HSE predicts that K2LiVS4 [Fddd] has a calculated minimum direct energy gap of 2.55 eV.
r2SCAN+rVV10 gives LiPdRuF6 [P312, trigonal] a highest magnetic moment on any atom of 1.32 Bohr magnetons, a magnetisation μ0M of 0.00 T and a min(E_non-FM) − EFM of -2 meV per magnetic atom.
r²SCAN gives HfTi2O [Cmmm] a bulk elastic modulus of 161 GPa.
a test of r2SCAN+rVV10's magnetic order (no splitting calculated) gives MnThTe3 [Cmcm, orthorhombic] a HSE06-calculated average altermagnetic (AM) splitting of opposite-spin bands of 0.000 eV.
r²SCAN predicts that La2Co2O5 [Pmc21, orthorhombic] has a highest magnetic moment on any atom of 2.36 Bohr magnetons and a magnetisation μ0M of 0.00 T.
PBEsol+DMFT at 600 K with a fixed double counting, paramagnetic predicts that Co2NiPd [P4/nmm, tetragonal] (double counting: fixed, kelvin: 600) has an energy gap from paramagnetic DMFT of 0.0 eV, a correlation-induced mass enhancement calculated with DMFT of 3.1, a γ per formula unit (DMFT) of 110.8 mJ/(mol K²), a largest long-lived local moment along one axis in paramagnetic DMFT of 1.4 Bohr magnetons and a largest unscreened (instantaneous) local moment along one axis within DMFT of 1.81 Bohr magnetons.
r²SCAN predicts that cubic Laves phase SrIr2 has a shear modulus G of 61 GPa and a Young's modulus of elasticity of 162 GPa.
r2SCAN+rVV10 predicts that PtBr4 [I41/a] has a magnetic moment of 0.00 μB per atom.
r²SCAN gives TlBa2TaO6 [Fm-3m] a clamped-ion permittivity ε∞ computed with the r2SCAN functional of 4.83.
r²SCAN predicts that TlAu3S2 [P-3m1, trigonal] has a formation energy per atom of -0.19 eV atom⁻¹.
derived from spin-polarised G0W0 from HSE06 gives RbCrS2 [R-3m, rhombohedral] (start: HSE06) a band gap increase from HSE06 to G0W0 of 0.79 eV.
GGA-PBE gives YBiSe3 [Pnma, orthorhombic] a formation energy per atom of -1.11 eV atom⁻¹.